Simulation summary

FePt6Cd (P4/mmm) by rSCAN => net magnetization 0.6 μB per atom
Mo11 W1 (Immm) by GGA-PBEsol => near-Fermi-level density of states (DOS, window half-width ≈ 0.4 eV) 0.638 states/eV per atom
ordered LaAl₀.₇₅In₀.₂₅ (C2/m) by HSE (remark: without LO-TO splitting) => top zone-centre optical mode 291 cm-1
VFeRhPt (Pmmm), at 12 GPa by PBEsol+DMFT => calculated Eg 0.0 eV
As5 Ce1 (P2₁/m) by PBEsol+SOC => net magnetization 0.1 μB per atom
Br6 Ca2 Pb1 (P3̄1m) by vdW-DF3-opt2 => isotropic shear modulus μ (Hill approximation) 8.25 GPa, Hill Young's modulus EH 21.15 GPa, C11 37.92 GPa, C12 11.18 GPa, C13 9.30 GPa
C3 Ge7 Si6 (R3m), under 3 GPa by r²SCAN => average volume per atom 17 Å³ per atom
C₁₈H₁₀Cl₂N₂O₄ (P2₁/c) by rVV10 (remark: doubtful: the cell isn't fully relaxed) => lowest optical phonon frequency at Γ (imaginary shown as negative) 27.79 cm-1